Simulation summary

When a neutral V_N center (site 2 of 2) in monoclinic Y₂ScZr₃N₆ [C2/m, monoclinic] (36-site supercell) is calculated with HISS, the mean density of states in a window of roughly ±0.4 eV centred on E_F is 0.199 states/eV per atom.
When a Sb_As center in Th3P4-type Pa₃As₄ (site fraction 1/16) is calculated with HSE06, the mean density of states in a window of roughly ±0.4 eV centred on E_F is 0.935 states/eV per atom.
We ran PBEsol on a Mn_Rh center in tetragonal CaRhN [P4₂/mmc, tetragonal] (site fraction 1/8) and found that its mean density of states in a window of roughly ±0.4 eV centred on E_F is 0.428 states/eV per atom, its spin polarization near E_F is -0.77 %, its total spin magnetic moment of the cell is 2.516 Bohr magnetons and its maximum local spin moment is 2.419 Bohr magnetons.
When a F_B center in AlB2-type ScB₂ [P6/mmm, hexagonal] (site fraction 1/16) is calculated with r2SCAN+SOC, the mean density of states in a window of roughly ±0.4 eV centred on E_F is 0.266 states/eV per atom.
When a neutral Bi-on-Mg antisite (9-fold site) in Mg6IrBi2 [P31m] (27-atom cell) is calculated with mBEEF, the mean density of states in a window of roughly ±0.4 eV centred on E_F is 0.303 states/eV per atom.
When a Zn_Al center (site 1 of 3) in monoclinic GaAl₃N₂As₂ [Pm, monoclinic] (site fraction 1/12) is calculated with WC (remark: doubtful), the mean density of states in a window of roughly ±0.4 eV centred on E_F is 0.116 states/eV per atom.
We ran optB88-vdW on a neutral V_Sc center (11-fold site) in hexagonal Sc₆PtSe₂ [P6̄2m, hexagonal] (27-site supercell) and found that its mean density of states in a window of roughly ±0.4 eV centred on E_F is 1.065 states/eV per atom.
We ran BEEF-vdW on monoclinic Y₆ZnTe₃S₂ [C2/m, monoclinic] and found that its mean density of states in a window of roughly ±0.4 eV centred on E_F is 0.446 states/eV per atom.
When a neutral Hf_Ir center in trigonal Sc₂HfIr₂ [P3̄m1, trigonal] (45-site supercell) is calculated with N12, the mean density of states in a window of roughly ±0.4 eV centred on E_F is 0.694 states/eV per atom.
We ran PBEsol on Si substituting for Al (next to 3 Al, 12 Fe and 1 Nb) in NbFe8Al3 [P3m1] (1 in 9) and found that its mean density of states in a window of roughly ±0.4 eV centred on E_F is 1.025 states/eV per atom, its spin polarization near E_F is 0.12 %, its total spin magnetic moment of the cell is 28.84 Bohr magnetons and its maximum local spin moment is 1.513 Bohr magnetons.
We ran r2SCAN on a S_N center in orthorhombic Ti₃InN [Cmmm, orthorhombic] (site fraction 1/6) and found that its mean density of states in a window of roughly ±0.4 eV centred on E_F is 0.661 states/eV per atom.
When a Ge_Si center in trigonal La₃FeAl₃Si₂ [P31m, trigonal] (site fraction 1/6) is calculated with HSE06, the mean density of states in a window of roughly ±0.4 eV centred on E_F is 0.366 states/eV per atom.
We ran PBEsol on a neutral Mn-on-Rh antisite (next to 2 Ge and 6 Mn) in Mn2Rh3Ge [P-3m1] (36-atom cell) and found that its mean density of states in a window of roughly ±0.4 eV centred on E_F is 0.462 states/eV per atom, its spin polarization near E_F is 57.53 %, its total spin magnetic moment of the cell is 51.97 Bohr magnetons and its maximum local spin moment is 3.633 Bohr magnetons.
When a N_C center (site 4 of 6) in rhombohedral Sn₂Si₅C₆Ge [R3m, rhombohedral] (site fraction 1/18) is calculated with HSEsol (remark: doubtful: the cell isn't fully relaxed), the mean density of states in a window of roughly ±0.4 eV centred on E_F is 0.103 states/eV per atom.
When an Ag_Pd center in monoclinic PdNi₄Cu₃ [P2/c, monoclinic] (site fraction 1/4) is calculated with r2SCAN, the mean density of states in a window of roughly ±0.4 eV centred on E_F is 0.872 states/eV per atom, the total spin magnetic moment of the cell is 10.5 Bohr magnetons and the maximum local spin moment is 0.719 Bohr magnetons.
We ran PBEsol on a neutral Vac_O center (next to 1 Mo) in orthorhombic Sr₄MoVO₈ [Cmmm, orthorhombic] (28-site supercell) and found that its mean density of states in a window of roughly ±0.4 eV centred on E_F is 0.388 states/eV per atom, its spin polarization near E_F is 13.48 %, its total spin magnetic moment of the cell is 1.63 Bohr magnetons and its maximum local spin moment is 0.690 Bohr magnetons.
We ran PBEsol+SOC on orthorhombic ZrTi₃Fe₂As₃ [Amm2, orthorhombic] and found that its mean density of states in a window of roughly ±0.4 eV centred on E_F is 0.818 states/eV per atom, its maximum local spin moment is 1.538 Bohr magnetons and its largest magnitude of the atomic orbital moment μ_L is 0.056 Bohr magnetons.
When Pd3Pt3AlIn [C2/m] is calculated with optB88-vdW, the mean density of states in a window of roughly ±0.4 eV centred on E_F is 0.765 states/eV per atom, the Voigt–Reuss–Hill shear modulus is 56.39 GPa, the Young's modulus (Voigt–Reuss–Hill average) is 153.3 GPa, the Poisson's ratio from the Hill-averaged bulk and shear moduli is 0.359, the polycrystalline longitudinal elastic wave velocity v_l is 4.331 km s⁻¹ and the speed of sound (shear waves, polycrystal) is 2.031 km s⁻¹.
We ran HSE06 on orthorhombic CaNiGa₄ [Pmma, orthorhombic] and found that its mean density of states in a window of roughly ±0.4 eV centred on E_F is 0.250 states/eV per atom.
When a Co_Cr center in tetragonal CrAu₆In [P4/mmm, tetragonal] (site fraction 1/4) is calculated with r2SCAN+rVV10 (remark: not the ground state), the mean density of states in a window of roughly ±0.4 eV centred on E_F is 0.354 states/eV per atom, the spin polarization near E_F is 4.86 %, the total spin magnetic moment of the cell is 14.73 Bohr magnetons and the maximum local spin moment is 3.979 Bohr magnetons.
We ran HSE06 on tetragonal Zr₃NbCu₂ [P4/mmm, tetragonal] and found that its mean density of states in a window of roughly ±0.4 eV centred on E_F is 0.954 states/eV per atom.
We ran r2SCAN on tetragonal RhNiCu₂ [I4̄m2, tetragonal] and found that its mean density of states in a window of roughly ±0.4 eV centred on E_F is 0.821 states/eV per atom, its spin polarization near E_F is -45.88 % and its maximum local spin moment is 0.813 Bohr magnetons.
When Ru substituting for Al (site 1 of 3) in TiAl2 [Cmmm] (6.25% Ru) is calculated with r2SCAN, the mean density of states in a window of roughly ±0.4 eV centred on E_F is 0.527 states/eV per atom.
We ran HSE06 on a Pb_Ga center (site 2 of 2) in tetragonal Rh₄CuZnGa₂ [P4/mmm, tetragonal] (site fraction 1/8) and found that its mean density of states in a window of roughly ±0.4 eV centred on E_F is 0.338 states/eV per atom.
When Al substituting for Ti in MoSi2-type Ti2Pd [I4/mmm] (1 in 18) is calculated with PBEsol, the mean density of states in a window of roughly ±0.4 eV centred on E_F is 0.801 states/eV per atom.
We ran HISS on tetragonal Zr₃Zn₄Se [I4/mcm, tetragonal] and found that its mean density of states in a window of roughly ±0.4 eV centred on E_F is 0.396 states/eV per atom.
When hexagonal Mn₂Ge [P6₃/mmc, hexagonal] is calculated with PBEsol, the mean density of states in a window of roughly ±0.4 eV centred on E_F is 0.956 states/eV per atom, the spin polarization near E_F is -12.04 % and the maximum local spin moment is 2.163 Bohr magnetons.
We ran vdW-DF-C09 on a Nb_W center in orthorhombic CrWN₂ [Pmm2, orthorhombic] (biaxial ε_∥ = -1.6% in (001) ∥ {10-10}_hex of the parent lattice, 12.5% Nb-doped) and found that its mean density of states in a window of roughly ±0.4 eV centred on E_F is 0.583 states/eV per atom.
We ran r2SCAN on Ta3NbPt8 [Immm] and found that its mean density of states in a window of roughly ±0.4 eV centred on E_F is 0.377 states/eV per atom.
We ran r2SCAN on orthorhombic Ti₄SiC₂S [Amm2, orthorhombic] and found that its mean density of states in a window of roughly ±0.4 eV centred on E_F is 0.358 states/eV per atom.
We ran optB88-vdW on hexagonal Nb₂Se₃Te [P6̄m2, hexagonal] and found that its mean density of states in a window of roughly ±0.4 eV centred on E_F is 0.799 states/eV per atom.
When Ti2NbP [Cmcm] is calculated with r2SCAN+D3(BJ), the mean density of states in a window of roughly ±0.4 eV centred on E_F is 0.650 states/eV per atom.